{"formula": "La6Zn2O6Te2Se3", "sg": "Imm2", "xc": "DFT (r2SCAN)", "net magnetization [Bohr magnetons per atom]": 0.00}
{"formula": "nickel monoboride", "sg": "P6_3/mmc", "xc": "DFT-PBEsol", "net magnetization [Bohr magnetons per atom]": 0.00}
{"formula": "Na2Ba4Ca3MgB6N12", "sg": "Cm", "xc": "DFT (r2SCAN)", "net magnetization [Bohr magnetons per atom]": 0.00}
{"formula": "TaNb2N3", "sg": "P-62m", "xc": "DFT (r2SCAN)", "net magnetization [Bohr magnetons per atom]": 0.00}